PBE+D3(BJ) predicts that an atomically thin sheet of BiSbTe3 [#11] (2-layer-thick film) has an ionization energy of 4.80 eV.

DFT-PBE predicts that the (001) surface plane of powellite (CaMoO4) (11.3 Å thick film) has an ionization energy of 7.16 eV.

PET-OMAD-S (machine-learned potential) gives La3YAl8 [#115] a bulk modulus B of 66 GPa.

DFT-PBE predicts that L12 Ni3Fe [Pm-3m] has a magnetization M of 1.20 μB/atom. As measured, it has a saturation moment per atom of 1.2 μB (Cu3Au type, ordered, approximate).

DFT-PBE gives a Ti2ZnSi(110) slab [#47] (9.0 Å thick film) a N(E) within ~0.2 eV of E_F of 1.063 states/eV per atom.

DFT-PBE predicts that a Cu(111) slab [#225] (16.5 Å thick film) (remark: doubtful: it includes the strain energy of another functional's geometry) has a surface energy γ of 1.29 J/m². Experiment gives Cu (Fm-3m) a mean surface energy of 1.72 J/m² (solid at melting point).

MACE-MPA-0 (machine-learned potential) gives Y3Cu2 [#176] a heat of formation of -0.12 eV per atom.

DFT-PBE gives ordered Cd0.25Zn0.75S0.75Se0.25 [#156] (at a (0001) biaxial strain of +3%, indices referred to the ordered structure's axes) a computed largest E_g near the Fermi energy of 1.464 eV and a computed gap between the highest occupied and lowest unoccupied levels of 1.464 eV.

DFT-PBEsol predicts that Zn substituting for Mg in MgO [Fm-3m] (1 in 16) has a computed largest E_g near the Fermi energy of 4.210 eV and a computed gap between the highest occupied and lowest unoccupied levels of 4.210 eV. In experiments on undoped MgO (magnesia, Fm-3m), the band gap is 7.8 eV.

DFT-PBEsol predicts that MoAl5 [#2] has a N(E) within ~0.4 eV of E_F of 0.245 states/eV per atom.

MACE-MPA-0 (machine-learned potential) gives ordered Ba2RuTa0.5Nb0.5O6 [#139] a polycrystalline transverse sound velocity of 3.143 km/s and a Debye temperature (elastic) of 433.5 K.

DFT-PBEsol predicts that a (0001)-oriented film of Ag (thickness ~7 Å, Au replacing the outermost Ag atoms) has an average nearest-neighbor distance ⟨d_NN⟩ of 2.852 Å, a vertical height h between the lowest and highest atoms of 4.699 Å and a nearest-neighbour separation between a substitutional atom and the host film of 2.869 Å.

DFT-PBE gives a RuIr(11-20) slab [#187] (6.8 Å thick film) a surface energy γ of 3.23 J/m².

DFT-r2SCAN gives LuScS2 [#123] a N(E) within ~0.4 eV of E_F of 0.463 states/eV per atom, a highest zone-center phonon frequency of the computed cell of 320.7 1/cm and a ΔH_mix relative to ScS (Fm-3m) and LuS (Fm-3m) of 2.781 meV atom⁻¹.

DFT-r2SCAN gives a neutral Pd vacancy in IrPt2PdSi4 [Pm] (under +2% of biaxial strain in the (001) plane (on the ordered crystal's own axes), 32-atom cell, from the pure elements) (remark: doubtful: it includes the strain energy of another functional's geometry) an E_form of 2.42 eV.

PBE+D3(BJ) predicts that N on the S site (NS) (site 3 of 3) in ordered WS1.5Se0.5 [#156] (substitution level 1/12) has a unit-cell parameter a of 3.174 Å, a unit-cell parameter c of 12.20 Å, an average nearest-neighbor distance at the 3-coordinate dopant site of 2.022 Å and a ΔV/V (per-atom volumes) of -1.392 %.